| Crystal | Symmetry | Case | Theory | Remark | Result | experimental value |
|---|---|---|---|---|---|---|
| monoclinic BeSiAsP | Cc, monoclinic | start: r²SCAN | GW (G₀W₀@r2SCAN) | - | theoretical bandgap 2.0 eV | - |
| MgIrSi | Pnma | - | r2SCAN | - | E_f -0.8 eV atom⁻¹ | - |
| tetragonal ordered Hg₀.₅Cd₀.₂₅Zn₀.₂₅S | I-4, tetragonal | - | r2SCAN+rVV10 | - | shear modulus 18 GPa; E 50 GPa | - |
| antiperovskite Ca₃TlN | - | (211) surface plane | PBEsol | - | surface energy σ 0.9 J/m² | - |
| triclinic Pd₁₅ReSe₃₂ | P-1, triclinic | - | r2SCAN | - | net magnetic moment μ 0.0 μB per atom | - |
| Mn5Ga2Si | Cmcm | - | r2SCAN | - | theoretical bandgap 0.0 eV | - |
| cubic EuPd₃B | Pm-3m, cubic | - | r2SCAN | - | crystal elongation from the Wulff construction 1; flatness of the Wulff construction 1; weighted surface energy of the Wulff shape 0.988 J/m²; formation energy of a 5-nanometer particle -0.383 eV atom⁻¹ | - |
| tetragonal Fe₅Al₄ | I4/mmm, tetragonal | (411) surface plane | r2SCAN | - | surface energy σ 1.9 J/m² | - |
| tetragonal TiFePd₆ | P4/mmm, tetragonal | - | r2SCAN | - | maximum local moment m_max 3.64 μB; μ0M 0.46 T; abs(P(EF)) 20 %; FM stabilisation energy against the most favourable competing order 8 meV per magnetic atom | - |
| TiNbTc2 | Fm-3m | (111) surface | r2SCAN+rVV10 | - | surface energy σ 3.5 J/m² | - |
| C11b tungsten disilicide | - | - | r2SCAN+rVV10 | - | E_f -0.3 eV atom⁻¹ | formation enthalpy -94.1 kJ/mol (298 K) |
| zircon-type lanthanum vanadate | - | Co substitutional on vanadium (Co_V) | r2SCAN, against HSE06's band edges | - | position of the defect's donor level below E_CBM 3.33 eV; peak emission energy Eem of the defect 1.45 eV; classical capture barrier 0.45 eV | - |
| TiTaSbO6 | P-1 | (001) surface | the study of adsorption in HSE06+D4 (starting from r2SCAN's structures) | - | ΔE_ads(CO) at the HSE06-D4 level -0.22 eV | - |
| laihunite (Fe₃Si₂O₈) | - | (100) surface plane | r2SCAN | - | surface energy σ 0.8 J/m² | - |
| Zr3NiB3 | Cmcm | - | r2SCAN | - | net magnetic moment μ 0.0 μB per atom | - |
| monoclinic Mg₃Ru₂O₇ | C2/m, monoclinic | - | r2SCAN | the magnetic order is undecided | net magnetic moment μ 0.0 μB per atom | - |